With r2SCAN, we obtain for LaIrPd<sub>2</sub>Al<sub>4</sub> intermetallic [#166] an electrons per atom (filled shells, La 5d) of 2.1, a band centre from the Fermi level (filled shells, La 5d) of -1.62 eV, an electrons per atom (filled shells, La 4f) of 0.1, a band centre from the Fermi level (filled shells, La 4f) of -1.03 eV, an electrons per atom (filled shells, Ir 5d) of 8.2 and a band centre from the Fermi level (filled shells, Ir 5d) of -3.61 eV.
With r2SCAN, we obtain for La<sub>2</sub>Ni<sub>4</sub>Ge<sub>3</sub>Sb [#99] an electrons per atom (filled shells, Sb 5p) of 3.5 and a band centre from the Fermi level (filled shells, Sb 5p) of -3.68 eV.
Calculations on tetragonal Pt<sub>3</sub>Al [#127] with r2SCAN yield an electrons per atom (filled shells, Pt 5d) of 9.0, a band centre from the Fermi level (filled shells, Pt 5d) of -3.59 eV, an electrons per atom (filled shells, Al 3p) of 2.1 and a band centre from the Fermi level (filled shells, Al 3p) of -4.98 eV.
With r2SCAN, we obtain for Ti5BBi3 [P63/mcm] an electrons per atom (filled shells, Bi 6p) of 3.6 and a band centre from the Fermi level (filled shells, Bi 6p) of -4.03 eV.
With r2SCAN+rVV10, we obtain for KHBr [#12] an electrons per atom (filled shells, K 3p) of 6.0, a band centre from the valence band top (filled shells, K 3p) of -11.60 eV, an electrons per atom (filled shells, H 1s) of 1.0, a band centre from the valence band top (filled shells, H 1s) of -4.78 eV, an electrons per atom (filled shells, Br 4p) of 5.8 and a band centre from the valence band top (filled shells, Br 4p) of -0.45 eV.
With r2SCAN+U, we obtain for cobalt uranium oxide (CoU<sub>2</sub>O<sub>6</sub>) [#150] an electrons per atom (filled shells, O 2p) of 4.7 and a band centre from the valence band top (filled shells, O 2p) of -3.07 eV.
With r2SCAN+rVV10, we obtain for manganese indium zirconium telluride (MnInZrTe<sub>3</sub>) [#63] an electrons per atom (filled shells, Mn 3d) of 5.5, a band centre from the Fermi level (filled shells, Mn 3d) of -3.41 eV, an electrons per atom (filled shells, In 5s) of 1.8, a band centre from the Fermi level (filled shells, In 5s) of -4.10 eV, an electrons per atom (filled shells, In 5p) of 1.2 and an electrons per atom (filled shells, Zr 4d) of 3.0.
Calculations on scandium hafnium ruthenium silicide (Sc<sub>2</sub>HfRu<sub>3</sub>Si<sub>3</sub>) [#38] with r2SCAN yield an electrons per atom (filled shells, Sc 3d) of 1.9, a band centre from the Fermi level (filled shells, Sc 3d) of -2.40 eV, an electrons per atom (filled shells, Hf 5d) of 3.1, a band centre from the Fermi level (filled shells, Hf 5d) of -2.95 eV, an electrons per atom (filled shells, Ru 4d) of 7.4 and a band centre from the Fermi level (filled shells, Ru 4d) of -2.76 eV.
With r2SCAN+rVV10, we obtain for Ac2PbAt2 [R-3m] an electrons per atom (filled shells, Ac 6d) of 1.9, a band centre from the valence band top (filled shells, Ac 6d) of -2.21 eV, an electrons per atom (filled shells, Ac 5f) of 0.3, a band centre from the valence band top (filled shells, Ac 5f) of -1.98 eV, an electrons per atom (filled shells, Pb 6s) of 1.4 and a band centre from the valence band top (filled shells, Pb 6s) of -7.64 eV.
With r2SCAN+rVV10, we obtain for BaAu2BiP [P21/m] an electrons per atom (filled shells, Ba 5p) of 6.0, a band centre from the Fermi level (filled shells, Ba 5p) of -13.82 eV, an electrons per atom (filled shells, Au 5d) of 9.7, a band centre from the Fermi level (filled shells, Au 5d) of -4.83 eV, an electrons per atom (filled shells, Bi 6s) of 1.9 and a band centre from the Fermi level (filled shells, Bi 6s) of -10.91 eV.
Calculations on Sr<sub>2</sub>Ag<sub>2</sub>Au intermetallic [#12] with r2SCAN yield an electrons per atom (filled shells, Ag 4d) of 9.9, a band centre from the Fermi level (filled shells, Ag 4d) of -4.97 eV, an electrons per atom (filled shells, Au 5d) of 9.8 and a band centre from the Fermi level (filled shells, Au 5d) of -4.56 eV.
Calculations on AgSbAsO<sub>6</sub> [#15] with r2SCAN yield an electrons per atom (filled shells, Ag 4d) of 9.4, a band centre from the valence band top (filled shells, Ag 4d) of -2.64 eV, an electrons per atom (filled shells, Sb 5s) of 0.7, a band centre from the valence band top (filled shells, Sb 5s) of -8.66 eV, an electrons per atom (filled shells, Sb 5p) of 1.1 and a band centre from the valence band top (filled shells, Sb 5p) of -5.22 eV.
Calculations on TiTa<sub>6</sub>W<sub>5</sub> intermetallic [#71] with r2SCAN yield an electrons per atom (filled shells, Ti 3d) of 2.8, a band centre from the Fermi level (filled shells, Ti 3d) of -1.43 eV, an electrons per atom (filled shells, Ta 5d) of 4.0, a band centre from the Fermi level (filled shells, Ta 5d) of -2.08 eV, an electrons per atom (filled shells, W 5d) of 5.0 and a band centre from the Fermi level (filled shells, W 5d) of -2.03 eV.
Calculations on Zr<sub>2</sub>MoFe<sub>3</sub> intermetallic [#166] with r2SCAN yield an electrons per atom (filled shells, Zr 4d) of 3.2, a band centre from the Fermi level (filled shells, Zr 4d) of -2.01 eV, an electrons per atom (filled shells, Mo 4d) of 5.5, a band centre from the Fermi level (filled shells, Mo 4d) of -2.36 eV, an electrons per atom (filled shells, Fe 3d) of 6.7 and a band centre from the Fermi level (filled shells, Fe 3d) of -2.68 eV.
Calculations on Y<sub>3</sub>Zn<sub>3</sub>In<sub>2</sub> intermetallic [#63] with r2SCAN yield an electrons per atom (filled shells, In 5p) of 2.9 and a band centre from the Fermi level (filled shells, In 5p) of -2.29 eV.
With r2SCAN, we obtain for CaGa2GeO6 [C2/c] an electrons per atom (filled shells, Ga 4s) of 0.5, a band centre from the valence band top (filled shells, Ga 4s) of -5.44 eV, an electrons per atom (filled shells, Ga 4p) of 0.8, a band centre from the valence band top (filled shells, Ga 4p) of -3.30 eV, an electrons per atom (filled shells, Ge 4s) of 0.6 and a band centre from the valence band top (filled shells, Ge 4s) of -7.13 eV.
Calculations on Ba<sub>2</sub>(BO<sub>3</sub>)Br [#164] with r2SCAN yield an electrons per atom (filled shells, Ba 5p) of 5.9, a band centre from the valence band top (filled shells, Ba 5p) of -11.18 eV, an electrons per atom (filled shells, B 2p) of 1.0, a band centre from the valence band top (filled shells, B 2p) of -3.89 eV, an electrons per atom (filled shells, O 2p) of 5.2 and a band centre from the valence band top (filled shells, O 2p) of -2.28 eV.
Calculations on La<sub>4</sub>GeBi<sub>2</sub> [#122] with r2SCAN+rVV10 yield an electrons per atom (filled shells, Ge 4p) of 3.0, a band centre from the Fermi level (filled shells, Ge 4p) of -1.63 eV, an electrons per atom (filled shells, Bi 6s) of 1.6, a band centre from the Fermi level (filled shells, Bi 6s) of -10.88 eV, an electrons per atom (filled shells, Bi 6p) of 3.6 and a band centre from the Fermi level (filled shells, Bi 6p) of -2.46 eV.
With r2SCAN, we obtain for Y2Pd3Si5 [Ibam] an electrons per atom (filled shells, Y 4d) of 2.2, a band centre from the Fermi level (filled shells, Y 4d) of -3.02 eV, an electrons per atom (filled shells, Pd 4d) of 9.2, a band centre from the Fermi level (filled shells, Pd 4d) of -4.75 eV, an electrons per atom (filled shells, Si 3p) of 2.9 and a band centre from the Fermi level (filled shells, Si 3p) of -4.21 eV.
With r2SCAN, we obtain for NiRh<sub>2</sub>Pt<sub>5</sub> intermetallic [#69] an electrons per atom (filled shells, Ni 3d) of 8.7, a band centre from the Fermi level (filled shells, Ni 3d) of -2.14 eV, an electrons per atom (filled shells, Rh 4d) of 8.2, a band centre from the Fermi level (filled shells, Rh 4d) of -2.79 eV, an electrons per atom (filled shells, Pt 5d) of 8.9 and a band centre from the Fermi level (filled shells, Pt 5d) of -3.64 eV.
Calculations on Pb<sub>2</sub>(PO<sub>4</sub>)I [#14] with r2SCAN yield an electrons per atom (filled shells, Pb 6s) of 1.9, a band centre from the valence band top (filled shells, Pb 6s) of -5.82 eV, an electrons per atom (filled shells, Pb 6p) of 1.0, a band centre from the valence band top (filled shells, Pb 6p) of -3.43 eV, an electrons per atom (filled shells, P 3p) of 1.0 and a band centre from the valence band top (filled shells, P 3p) of -5.57 eV.
Calculations on BaPdPtZn intermetallic [#160] with r2SCAN yield an electrons per atom (filled shells, Zn 3d) of 10 and a band centre from the Fermi level (filled shells, Zn 3d) of -7.14 eV.
With r2SCAN, we obtain for hafnium nickel bismuth antimonide (Hf<sub>3</sub>Ni<sub>4</sub>Bi<sub>2</sub>Sb<sub>2</sub>) [#121] an electrons per atom (filled shells, Bi 6p) of 3.6, a band centre from the valence band top (filled shells, Bi 6p) of -3.35 eV, an electrons per atom (filled shells, Sb 5s) of 1.5, a band centre from the valence band top (filled shells, Sb 5s) of -9.77 eV, an electrons per atom (filled shells, Sb 5p) of 3.8 and a band centre from the valence band top (filled shells, Sb 5p) of -3.04 eV.
Calculations on C<sub>14</sub>H<sub>16</sub>N<sub>2</sub>O<sub>5</sub>S [#2] with r2SCAN+rVV10 yield an electrons per atom (filled shells, C 2p) of 2.6, a band centre from the valence band top (filled shells, C 2p) of -5.44 eV, an electrons per atom (filled shells, H 1s) of 0.6, a band centre from the valence band top (filled shells, H 1s) of -5.86 eV, an electrons per atom (filled shells, O 2p) of 4.4 and a band centre from the valence band top (filled shells, O 2p) of -4.74 eV.
Calculations on La<sub>3</sub>Co<sub>4</sub>Sn<sub>13</sub> intermetallic [#223] with r2SCAN yield an electrons per atom (filled shells, Sn 5s) of 1.5, a band centre from the Fermi level (filled shells, Sn 5s) of -7.21 eV, an electrons per atom (filled shells, Sn 5p) of 2.5 and a band centre from the Fermi level (filled shells, Sn 5p) of -3.12 eV.
With r2SCAN, we obtain for CaLaPd intermetallic [#14] an electrons per atom (filled shells, La 5d) of 2.4, a band centre from the Fermi level (filled shells, La 5d) of -1.67 eV, an electrons per atom (filled shells, La 4f) of 0.1, a band centre from the Fermi level (filled shells, La 4f) of -2.26 eV, an electrons per atom (filled shells, Pd 4d) of 9.3 and a band centre from the Fermi level (filled shells, Pd 4d) of -3.46 eV.
With r2SCAN, we obtain for AgSbOSe [P21] an electrons per atom (filled shells, O 2p) of 5.0, a band centre from the valence band top (filled shells, O 2p) of -4.60 eV, an electrons per atom (filled shells, Se 4p) of 4.7 and a band centre from the valence band top (filled shells, Se 4p) of -2.49 eV.
Calculations on lanthanum scandium oxide (LaSc<sub>2</sub>O<sub>4</sub>) [#63] with r2SCAN yield an electrons per atom (filled shells, O 2p) of 4.9 and a band centre from the Fermi level (filled shells, O 2p) of -6.28 eV.
Calculations on ErPtGa [Pnma] with r2SCAN yield an electrons per atom (filled shells, Er 5d) of 2.1, a band centre from the Fermi level (filled shells, Er 5d) of -2.97 eV, an electrons per atom (filled shells, Pt 5d) of 8.9, a band centre from the Fermi level (filled shells, Pt 5d) of -3.77 eV, an electrons per atom (filled shells, Ga 4s) of 1.2 and a band centre from the Fermi level (filled shells, Ga 4s) of -6.92 eV.
With r2SCAN, we obtain for Sr2In2Al [C2/m] an electrons per atom (filled shells, In 5s) of 1.3, a band centre from the Fermi level (filled shells, In 5s) of -5.38 eV, an electrons per atom (filled shells, In 5p) of 2.7, a band centre from the Fermi level (filled shells, In 5p) of -1.69 eV, an electrons per atom (filled shells, Al 3p) of 2.5 and a band centre from the Fermi level (filled shells, Al 3p) of -2.33 eV.
Calculations on Ba6RhP2Cl3 [C2/m] with r2SCAN+rVV10 yield an electrons per atom (filled shells, Ba 5p) of 6.0, a band centre from the valence band top (filled shells, Ba 5p) of -12.78 eV, an electrons per atom (filled shells, Rh 4d) of 9.1, a band centre from the valence band top (filled shells, Rh 4d) of -0.58 eV, an electrons per atom (filled shells, P 3p) of 5.0 and a band centre from the valence band top (filled shells, P 3p) of -0.43 eV.
With r2SCAN+rVV10, we obtain for (N<sub>2</sub>H<sub>5</sub>)<sub>4</sub>(P<sub>4</sub>O<sub>12</sub>) [#2] an electrons per atom (filled shells, P 3p) of 1.2, a band centre from the valence band top (filled shells, P 3p) of -5.85 eV, an electrons per atom (filled shells, O 2p) of 5.0, a band centre from the valence band top (filled shells, O 2p) of -3.08 eV, an electrons per atom (filled shells, N 2p) of 3.8 and a band centre from the valence band top (filled shells, N 2p) of -5.42 eV.